Computed values

Q: What does BEEF-vdW on rev-vdW-DF2 geometries give for an ordered monolayer of the alkyne C6H10 (R-C≡CH → RCC* + ½ H2, R = butyl) on adsorbate-free Al(111) surface (3.63 molecules per nm², 1 per cell) (remark: not checked against measurements)?
A: The work function of the unfunctionalized surface is 4.29 eV.